Computed values

Compound, Symmetry, System, Theory, out-of-plane strain ε⊥ for the (001) orientation [%]
SrCr2C2, I4/mmm, -1% biaxial strain in the (001) plane, r²SCAN, 0.834
Cs2O8IBr, I-4m2, +0.5% biaxial strain in the (001) plane, r²SCAN, -0.322
B₂NP, P4̄m2, "biaxial ε∥ = +2%, (001) plane", r²SCAN, -0.857
Hf3TiPd2, P4mm, -0.8% biaxial strain in the (001) plane, r²SCAN, 1.300